DFT results

DFT-HSE06 predicts that the N_O-Ti_Zr associate in monoclinic O₂Zr in P2₁/c, #14 (charge +2, spin 1/2, on the O site with 3 Zr at a mean 2.09 Å, about C1 symmetry, nucleus: Zr with 7 O at 2.02 to 2.29 Å, 3.07 Å from the atom with the most spin) (remark: hardly checked against measurements for such a metal; the isotropic part is numerically unsure by about 3 MHz; the isotropic part lacks core polarization) has an isotropic ⁹¹Zr HFCC of -20.4 MHz.